crystal, space group, system, theory, remark, result
Fe3Al2Si3, P-1, "In on Si's site, site 2i at 0.46 0.59 0.65, in the growth that favours it most", r2SCAN with HSE06 band edges, further charges may be stable, formation energy at the VBM for charge state -1 1.94 eV; formation energy at the VBM for charge state -2 2.55 eV
15R-CSi, -, "lithium in an interstitial position, at the chemical potential limit most favorable to the defect", r2SCAN with HSE06 band edges, -, formation energy at the VBM for charge state +1 -0.14 eV; formation energy at the VBM for charge state 0 2.67 eV
beta-Ga2O3, C2/m, "interstitial Pd, in the growth that favours it most", r2SCAN with HSE06 band edges, further charges may be stable, formation energy at the VBM for charge state +4 -2.84 eV; formation energy at the VBM for charge state +2 -0.33 eV; formation energy at the VBM for charge state +1 1.75 eV; formation energy at the VBM for charge state 0 4.44 eV
In6O12Te, R-3, "vacancy on the oxygen sublattice, 18f position, fractional coordinates 0.02, 0.22, 0.4, synthesis conditions most favouring the defect", r2SCAN with HSE06 band edges, further charges may be stable, formation energy at the VBM for charge state +2 -3.20 eV; formation energy at the VBM for charge state +1 -0.41 eV; formation energy at the VBM for charge state 0 2.37 eV